Computed values

Compound  Symmetry  System  Functional  Remark  Result
the gas-phase dissociative electron attachment e⁻ + TaO(NH2)3 → TaO(NH2)2 + NH2⁻  -  -  PBE0-D3(BJ)//ωB97X-D3(BJ)  not checked against measurements  reaction threshold energy from thermochemistry at 0 K 3.82 eV
clean Co(0001) single-crystal surface  -  ordered monolayer of the thiol C4H10S (R-SH → RS* + ½ H2, R = butyl), grafting density 4.76 molecules/nm², 1 per simulation cell  r2SCAN+rVV10 on rev-vdW-DF2 geometries  not checked against measurements; uncertain by about 0.2 μB  coating-induced spin moment change of the ferromagnetic slab 0.0 μB per molecule
molybdenum  Im-3m  ledge along [0-11] characteristic of vicinal planes tilted towards (100) from the (211) face, not reconstructed, height of one monolayer  LDA on rescaled PBEsol geometries  the same calculation in r2SCAN+rVV10 missed its lab check; not converged with the slab's thickness or the k-mesh; depends on the convention for the terraces' area, here their perpendicular projection  step line energy normalised by that of a step running along [-111] 1.53
F-containing amorphous SiO2 (restructured, HF uptake of 0.7 molecules nm⁻²)  -  reaction HF(g) → HF(surface, split or whole), 1.45 nm^2 surface supercell  HSE06//r2SCAN+rVV10  not checked against measurements; a rebuilt layer, which a real surface needn't reach; one patch of a glass that a learned potential made  ΔEr averaged over coverage from 0 to this value -0.95 eV